First-principles data

r2SCAN+rVV10 run on W2MoTe6 in P-6m2 (remark: has imaginary modes) finished: wavenumber of the most imaginary phonon mode = -7 cm⁻¹, ω_max = 293 cm⁻¹, frequency of the uppermost LO branch as q → 0 = 293 cm⁻¹
r2SCAN meta-GGA run on Co3GeSi2 in P6/mmm (remark: has imaginary modes) finished: wavenumber of the most imaginary phonon mode = -122 cm⁻¹, ω_max = 489 cm⁻¹
r2SCAN meta-GGA run on Tl3InF6 in Fm-3m (remark: has imaginary modes) finished: wavenumber of the most imaginary phonon mode = -103 cm⁻¹, ω_max = 515 cm⁻¹
r2SCAN+rVV10 run on TeSeO4 in Pmmn (remark: has imaginary modes) finished: wavenumber of the most imaginary phonon mode = -90 cm⁻¹, ω_max = 837 cm⁻¹, frequency of the uppermost LO branch as q → 0 = 825 cm⁻¹
r2SCAN meta-GGA run on ZrPd in Cmcm (remark: has imaginary modes) finished: wavenumber of the most imaginary phonon mode = -17 cm⁻¹, ω_max = 208 cm⁻¹
r2SCAN meta-GGA run on Na4Ag3Cl8 in C2/m (remark: has imaginary modes) finished: wavenumber of the most imaginary phonon mode = -28 cm⁻¹
r2SCAN meta-GGA run on Hf2Pd2In in P4/mbm (remark: has imaginary modes) finished: wavenumber of the most imaginary phonon mode = -52 cm⁻¹, ω_max = 209 cm⁻¹
r2SCAN+U run on InAlW2O8 in P-3m1 (remark: has imaginary modes) finished: wavenumber of the most imaginary phonon mode = -37 cm⁻¹, ω_max = 1043 cm⁻¹
r2SCAN meta-GGA run on Na3ErV2O8 in P21/c (remark: has imaginary modes) finished: wavenumber of the most imaginary phonon mode = -35 cm⁻¹, ω_max = 969 cm⁻¹, frequency of the uppermost LO branch as q → 0 = 969 cm⁻¹
r2SCAN meta-GGA run on BiRuO4 in Cmcm (remark: has imaginary modes) finished: wavenumber of the most imaginary phonon mode = -80 cm⁻¹, ω_max = 827 cm⁻¹, frequency of the uppermost LO branch as q → 0 = 823 cm⁻¹
r2SCAN meta-GGA run on Sr2ScRuO6 in C2/m (remark: has imaginary modes) finished: wavenumber of the most imaginary phonon mode = -36 cm⁻¹, ω_max = 805 cm⁻¹
r2SCAN+U run on NaZr2VF11 in C2/m (remark: has imaginary modes) finished: wavenumber of the most imaginary phonon mode = -59 cm⁻¹, ω_max = 664 cm⁻¹, frequency of the uppermost LO branch as q → 0 = 664 cm⁻¹
r2SCAN meta-GGA run on Sr2IrO4 in I4/mmm (remark: has imaginary modes) finished: wavenumber of the most imaginary phonon mode = -171 cm⁻¹
r2SCAN+rVV10 run on V3O6(AsO4) in P-4m2 (remark: has imaginary modes) finished: wavenumber of the most imaginary phonon mode = -66 cm⁻¹, ω_max = 1084 cm⁻¹, frequency of the uppermost LO branch as q → 0 = 1062 cm⁻¹
r2SCAN+rVV10 run on K2NbBr4Cl2 in C2/m (remark: has imaginary modes) finished: wavenumber of the most imaginary phonon mode = -21 cm⁻¹, ω_max = 375 cm⁻¹, frequency of the uppermost LO branch as q → 0 = 375 cm⁻¹
r2SCAN+U+rVV10 run on KCaMnCl5 in C2/c (remark: has imaginary modes) finished: wavenumber of the most imaginary phonon mode = -36 cm⁻¹, ω_max = 346 cm⁻¹, frequency of the uppermost LO branch as q → 0 = 346 cm⁻¹